DFT results

Within r²SCAN, Hf substituting for Y in C15 YIr2 (Fd-3m) (1 in 8) is found to have an electronic density of states near the Fermi level (within about 0.4 eV) of 0.712 states/eV per atom. Within LDA, the (100) IrPtSi2 surface (Pmn21) (7.1 Å film) is found to have an electronic density of states near the Fermi level (within about 0.4 eV) of 0.443 states/eV per atom.